DFT results

* wurtzite AlN (space group P63mc), interstitial O, net spin 0 μB at charge 0 and 1 μB at charge -1: HISS (remark: one charge is never the lowest (negative U); from an extrapolated curve; such values missed their lab check) relaxation energy (charge -1, from the geometry of charge 0) 5.08 eV
* monoclinic O<sub>2</sub>Zr, iridium substitutional on zirconium (Ir<sub>Zr</sub>), charge +3, spin 2, about C1 symmetry, nucleus: O with 1 Ir at 1.88 Å and 2 Zr at 2.26 to 2.48 Å, 1.88 Å from the atom with the most spin: DD-PBE0 on HSE06 geometries isotropic ¹⁷O hyperfine coupling a -7.96 MHz, axial ¹⁷O hyperfine coupling b (A∥ = a + 2b) 8.38 MHz, quadrupole coupling eQVzz/h of ¹⁷O -4.64 MHz, net spin on the atom (in its Voronoi cell) 0.398 electrons